B2 CoAl by PET-OMAD-S (machine-learned potential) -> shear modulus (Hill average) 114.3 GPa, Young's modulus (Hill average) 283.0 GPa, elastic constant C11 287.0 GPa, elastic constant C12 126.5 GPa, elastic constant C44 144.9 GPa, Poisson's ratio (Hill average) 0.238; vs measured: Young's modulus = 300 GPa (B2, 250 K)
Cu$_2$MgSiO$_4$ [P$\bar{3}$m1, #164] by MACE-MPA-0 (machine-learned potential) -> shear modulus (Hill average) 51.94 GPa, Young's modulus (Hill average) 138.3 GPa, elastic constant C11 197.3 GPa, elastic constant C12 83.01 GPa, elastic constant C13 99.01 GPa, elastic constant C33 303.2 GPa